{"formula": "ZrNi₆O₈", "sg": "Fm3̄m", "xc": "r²SCAN", "energy of formation [eV/atom]": -1.56}
{"formula": "TbPd2PtB", "sg": "P4mm", "xc": "r²SCAN", "energy of formation [eV/atom]": -0.86}
{"formula": "SrAlGeO₆B", "sg": "R3̄", "xc": "r²SCAN", "energy of formation [eV/atom]": -2.73}
{"formula": "V₃NbO₈", "sg": "Immm", "xc": "r²SCAN+U", "energy of formation [eV/atom]": -2.63}
{"formula": "LiC₅", "sg": "C2/m", "xc": "r²SCAN", "energy of formation [eV/atom]": -0.01}
{"formula": "Sn₂Cd₂GeTe₃SeS", "sg": "P3m1", "xc": "r²SCANh", "energy of formation [eV/atom]": -0.40}
{"formula": "PdNiCs₄SbP₃", "sg": "Amm2", "xc": "r²SCAN", "energy of formation [eV/atom]": -0.61}
{"formula": "WTi₂O₇", "sg": "C2/m", "xc": "r²SCAN+U", "energy of formation [eV/atom]": -2.78}
{"formula": "BeTc", "sg": "Pmma", "xc": "PBEsol", "energy of formation [eV/atom]": -0.04}
{"formula": "Ti2WRe5", "sg": "R-3m", "xc": "r²SCAN", "energy of formation [eV/atom]": -0.34}
{"formula": "SnPtS₃", "sg": "R3̄", "xc": "r²SCAN+rVV10", "energy of formation [eV/atom]": -0.33}
{"formula": "Ga₅As₃S₃", "sg": "Pmm2", "xc": "r²SCANh", "energy of formation [eV/atom]": -0.62}